HSE06 ΔSCF on r2SCAN geometries gives a random atom in a-In–Ga–Zn–O with cation ratio In:Ga:Zn = 1:1:2 (non-defective) (remark: not checked against measurements; a learned potential made the glass) a core-level Zn 2p binding-energy shift (relative to its element's mean in the defect-free film, mean over 12 sites) of -0.09 eV, a core-level Zn 2p binding-energy shift (relative to its element's mean in the defect-free film, lowest of 12 sites) of -0.54 eV, a core-level Zn 2p binding-energy shift (relative to its element's mean in the defect-free film, highest of 12 sites) of 0.40 eV, a scatter (1σ) of the core-level Zn 2p binding-energy shift (over 12 sites) of 0.27 eV, a core-level Zn 2p binding-energy shift (relative to its element's mean in the defect-free film, mean over the 8 sites where it's bonded to 4 O) of -0.18 eV and a core-level Zn 2p binding-energy shift (relative to its element's mean in the defect-free film, mean over the 4 sites where it's bonded to 5 O) of 0.09 eV.
r2SCAN+rVV10 predicts that monoclinic (P21/c) HfO2 with Sb on 18.8% of the cation sites and compensating vacancies on 4.69% of the O sites (stress-free, one quasi-random Hf26Sb6O61 cell) has a mean Bader charge of Sb of 1.98 e, a mean Bader charge of Hf of 2.72 e and a mean Bader charge of O of -1.36 e.
DD-PBE0 on HSE06 geometries gives a B$_{\mathrm{C}}$-O$_{\mathrm{C}}$ pair in 4H-silicon carbide (4H polytype, charge 0, spin 1/2, on the hexagonal site of C and the quasi-cubic site of C, about Cs symmetry, nucleus: Si with 3 C at 1.86 to 1.87 Å, with the most spin) a net spin on the atom (in its Voronoi cell) of 0.432 electrons.
DD-r2SCAN gives a N$_{\mathrm{O}}$-H$_{\mathrm{i}}$ pair in monoclinic zirconia (ground-state configuration in each charge state) (remark: the pair may not be bound; not checked against measurements) a lowest principal value of the elastic dipole (positive if it expands the crystal) (charge -2, Fermi level at the valence band top) of -0.1 eV, a middle principal value of the elastic dipole (positive if it expands the crystal) (charge -2, Fermi level at the valence band top) of 6.0 eV and a highest principal value of the elastic dipole (positive if it expands the crystal) (charge -2, Fermi level at the valence band top) of 15.4 eV.